Simulation summary

transition-state theory on RPBE with PBEsol's prefactor run on single W adatom at a close-packed step of V(110) (remark: the same calculation in r2SCAN+rVV10 missed its lab check on barriers; the adatom is metastable, as it's lower once it enters or rearranges the surface) finished: rate per path of hopping on the terrace (25 °C) = 6.6e+06 s⁻¹, rate per path of hopping on the terrace (100 °C) = 8e+07 s⁻¹, rate per path of hopping on the terrace (250 °C) = 1.4e+09 s⁻¹, rate per path of hopping on the terrace (400 °C) = 6.7e+09 s⁻¹
transition-state theory on r²SCAN+rVV10 with RPBE's prefactor run on a single Pt adatom at an A step (with a square microfacet) of Co(0001) (remark: this method missed its lab check on barriers; only a scale, as the barrier is under 3 kT) finished: rate per path of hopping on the terrace (400 °C) = 1.6e+11 s⁻¹
transition-state theory on r²SCAN+rVV10 run on one adsorbed Al atom at an A-type step (square microfacet) of Al(111) with an alternating Al–Sb step edge (remark: this method missed its lab check on barriers; the adatom is metastable, as it's lower once it enters or rearranges the surface; the added element's arrangement is assumed; only a scale, as the barrier is under 3 kT) finished: rate per path of hopping on the terrace (25 °C) = 5.7e+11 s⁻¹, rate per path of hopping on the terrace (100 °C) = 8.2e+11 s⁻¹, rate per path of hopping on the terrace (250 °C) = 1.2e+12 s⁻¹, rate per path of hopping on the terrace (400 °C) = 1.6e+12 s⁻¹
transition-state theory on r²SCAN+rVV10 run on single titanium adatom at an A-type step, with its square microfacet, on Ir(111) (remark: this method missed its lab check on barriers) finished: rate per path of hopping on the terrace (25 °C) = 230000 s⁻¹, rate per path of hopping on the terrace (100 °C) = 6.5e+06 s⁻¹, rate per path of hopping on the terrace (250 °C) = 2.9e+08 s⁻¹, rate per path of hopping on the terrace (400 °C) = 2.4e+09 s⁻¹
transition-state theory on r²SCAN+rVV10 run on single manganese adatom at an A-type step, with its square microfacet, on Os(0001) (remark: this method missed its lab check on barriers; only a scale, as the barrier is under 3 kT) finished: rate per path of hopping on the terrace (400 °C) = 1.3e+11 s⁻¹
transition-state theory on RPBE with r²SCAN+rVV10's prefactor run on a single Fe adatom at a close-packed step of Au(100) (remark: the same calculation in r2SCAN+rVV10 missed its lab check on barriers) finished: rate per path of hopping on the terrace (25 °C) = 0.0032 s⁻¹, rate per path of hopping on the terrace (100 °C) = 3.6 s⁻¹, rate per path of hopping on the terrace (250 °C) = 11000 s⁻¹, rate per path of hopping on the terrace (400 °C) = 930000 s⁻¹
transition-state theory on r²SCAN+rVV10 run on single titanium adatom at an A-type step, with its square microfacet, on Cu(111) (remark: this method missed its lab check on barriers; the adatom is metastable, as it's lower once it enters or rearranges the surface; only a scale, as the barrier is under 3 kT) finished: rate per path of hopping on the terrace (25 °C) = 2.4e+11 s⁻¹, rate per path of hopping on the terrace (100 °C) = 3.4e+11 s⁻¹, rate per path of hopping on the terrace (250 °C) = 5.1e+11 s⁻¹, rate per path of hopping on the terrace (400 °C) = 6.4e+11 s⁻¹
transition-state theory on r²SCAN+rVV10 with PBEsol's prefactor run on lone Ag adatom on stepped Hf(0001) at the B step (triangular microfacet) (remark: this method missed its lab check on barriers; the slab's magnetism may be an artefact; only a scale, as the barrier is under 3 kT) finished: rate per path of hopping on the terrace (250 °C) = 7.9e+10 s⁻¹, rate per path of hopping on the terrace (400 °C) = 1.5e+11 s⁻¹
transition-state theory on RPBE with PBEsol's prefactor run on single palladium adatom at an A-type step, with its square microfacet, on Pt(111) (remark: the same calculation in r2SCAN+rVV10 missed its lab check on barriers) finished: rate per path of hopping on the terrace (25 °C) = 1.3e+09 s⁻¹, rate per path of hopping on the terrace (100 °C) = 5.8e+09 s⁻¹, rate per path of hopping on the terrace (250 °C) = 3.1e+10 s⁻¹, rate per path of hopping on the terrace (400 °C) = 8e+10 s⁻¹
transition-state theory on RPBE with PBEsol's prefactor run on single palladium adatom at an A-type step, with its square microfacet, on Rh(111) (remark: the same calculation in r2SCAN+rVV10 missed its lab check on barriers) finished: rate per path of hopping on the terrace (25 °C) = 2e+10 s⁻¹, rate per path of hopping on the terrace (100 °C) = 4.9e+10 s⁻¹
transition-state theory on PBEsol with r²SCAN+rVV10's prefactor run on single tungsten adatom at an A-type step, with its square microfacet, on Ag(111) (remark: the same calculation in r2SCAN+rVV10 missed its lab check on barriers; the adatom is metastable, as it's lower once it enters or rearranges the surface; only a scale, as the barrier is under 3 kT) finished: rate per path of hopping on the terrace (25 °C) = 1.3e+11 s⁻¹, rate per path of hopping on the terrace (100 °C) = 2e+11 s⁻¹, rate per path of hopping on the terrace (250 °C) = 3.3e+11 s⁻¹, rate per path of hopping on the terrace (400 °C) = 4.2e+11 s⁻¹
transition-state theory on PBEsol with r²SCAN+rVV10's prefactor run on lone Ag adatom on stepped Re(0001) at the B step (triangular microfacet) (remark: the same calculation in r2SCAN+rVV10 missed its lab check on barriers; only a scale, as the barrier is under 3 kT) finished: rate per path of hopping on the terrace (250 °C) = 1.3e+11 s⁻¹, rate per path of hopping on the terrace (400 °C) = 2.2e+11 s⁻¹
transition-state theory on RPBE with PBEsol's prefactor run on a single Sb adatom at an A step (with a square microfacet) of Pd(111) (remark: the same calculation in r2SCAN+rVV10 missed its lab check on barriers; the slab's magnetism may be an artefact) finished: rate per path of hopping on the terrace (25 °C) = 5.5e+10 s⁻¹
transition-state theory on PBEsol with r²SCAN+rVV10's prefactor run on single copper adatom at an A-type step, with its square microfacet, on Mg(0001) (remark: the same calculation in r2SCAN+rVV10 missed its lab check on barriers; the adatom is metastable, as it's lower once it enters or rearranges the surface; only a scale, as the barrier is under 3 kT) finished: rate per path of hopping on the terrace (25 °C) = 3.2e+11 s⁻¹, rate per path of hopping on the terrace (100 °C) = 4.1e+11 s⁻¹, rate per path of hopping on the terrace (250 °C) = 5.6e+11 s⁻¹, rate per path of hopping on the terrace (400 °C) = 6.6e+11 s⁻¹
transition-state theory on PBEsol run on single copper adatom at an A-type step, with its square microfacet, on Zr(0001) (remark: the same calculation in r2SCAN+rVV10 missed its lab check on barriers; only a scale, as the barrier is under 3 kT) finished: rate per path of hopping on the terrace (100 °C) = 9.6e+10 s⁻¹, rate per path of hopping on the terrace (250 °C) = 2.2e+11 s⁻¹, rate per path of hopping on the terrace (400 °C) = 3.6e+11 s⁻¹
transition-state theory on RPBE with r²SCAN+rVV10's prefactor run on lone Cu adatom on stepped Zn(0001) at the B step (triangular microfacet) (remark: the same calculation in r2SCAN+rVV10 missed its lab check on barriers; only a scale, as the barrier is under 3 kT) finished: rate per path of hopping on the terrace (25 °C) = 4.4e+11 s⁻¹, rate per path of hopping on the terrace (100 °C) = 6.2e+11 s⁻¹, rate per path of hopping on the terrace (250 °C) = 9.2e+11 s⁻¹, rate per path of hopping on the terrace (400 °C) = 1.1e+12 s⁻¹